First-principles data

[GFN1-xTB (tight binding)] ZrS3 (space group P21/m) (remark: doubtful: it relaxed to a cell whose proportions differ from the given one's by over 8%): calculated direct gap Eg,dir = 1.182 eV; vs measured: smallest direct gap = 2.57 eV (ZrSe3 type, single crystal, E perpendicular to b, optical absorption)
[CHGNet 0.3.0 (machine-learned potential)] ordered Sn0.5Ge0.5Se, 2D slab, uniaxially strained in-plane by +1.6%, normal to a shortest lattice vector: lowest optical phonon frequency at Γ (imaginary shown as negative) = 21.99 1/cm
[HSE06] ordered AlTe0.25Se0.5S0.25, 2D slab (remark: doubtful): E_vac − E_CBM = 3.73 eV
[r2SCAN] NbTaAl6 (space group Cmmm): compression modulus = 141 GPa
[HSE06] tetragonal ordered In0.5Al0.5Sb (space group No. 115): calculated Eg = 1.22 eV
[r2SCAN] orthorhombic CuGe3Te4 (space group No. 65), at a pressure of 8 GPa: electronic density of states near the Fermi level (within about 0.2 eV) = 0.328 states/eV per atom
[PBEsol] rhombohedral InF3 (indium fluoride) (space group No. 167), at a pressure of 10 GPa: calculated Eg = 4.25 eV; vs measured: InF3 (R-3c) at ambient pressure: band gap = 8.2 eV
[PBE+U] orthorhombic Pb3ZrSn2O9 (space group No. 65): calculated Eg = 2.50 eV
[PBE] monoclinic PdPtGeSi (space group No. 6): electronic density of states near the Fermi level (within about 0.2 eV) = 0.256 states/eV per atom
[PBE] CsCl-type iron monoaluminide, (001)-plane biaxial strain: +1.2%: ρ_calc = 5.729 g/cc, mean nearest-neighbour (NN) spacing = 2.499 Å, d_min(Al–first shell) = 2.499 Å, longest Al bond length in the first coordination shell = 2.499 Å, ε⊥ (normal to the (001) plane) = -1.235 %; vs measured: unstrained FeAl (Pm-3m): density = 5.56 g/cm³
[GFN1-xTB (tight binding)] Ga5AlP6 (space group P3m1), +1% uniaxial strain along [1-100], other dimensions held: strain energy per atom = 0.853 meV atom⁻¹, σ (uniaxial, tension positive) = 1.214 GPa
[PBE+D3(BJ)] orthorhombic WTaSe3Te (space group No. 44) (remark: doubtful): electronic density of states near the Fermi level (within about 0.4 eV) = 0.412 states/eV per atom
[PET-OMat-S (machine-learned potential)] orthorhombic AlWN2 (space group No. 44): ΔHf = -0.39 eV atom⁻¹
[PBEsol] Mg4Se3Te (space group Cm), -3% biaxial strain in the (001) plane: unit-cell parameter a = 15.26 Å, b-axis lattice constant = 4.179 Å, lattice parameter c = 7.574 Å, ρ_calc = 3.546 g/cc, mean nearest-neighbour (NN) spacing = 2.573 Å, d_min(Mg–first shell) = 2.541 Å
[SevenNet-0+D3(BJ) (machine-learned potential)] orthorhombic Al2InN3 (space group No. 71) (remark: without LO-TO splitting): highest phonon wavenumber at q = 0 (without LO–TO splitting) = 694 1/cm
[vdW-DF-cx] GeSb2S4, 2D slab, biaxially strained in plane by -1% (remark: doubtful): ionization potential (IP) = 5.91 eV